{"compound": "B20 manganese monosilicide", "system": "(001) surface, 6.7 Å thick", "method": "DFT (LDA)", "density of states N(E) averaged over approximately EF ± 0.2 eV [states/eV per atom]": 0.793, "spin polarization near the Fermi level [%]": -18.77, "largest atomic spin magnetic moment [μB]": 2.390}
{"compound": "trigonal TiSeTe", "space_group": "P3m1, no. 156", "system": "two-dimensional crystal, thickness of 2 layers", "method": "DFT (LDA)", "density of states N(E) averaged over approximately EF ± 0.2 eV [states/eV per atom]": 0.438}